r2SCAN run on Cu3AsS2Se2 [#42], biaxially strained by +1.6% in the (100) plane finished: atomic volume = 20 Å3/atom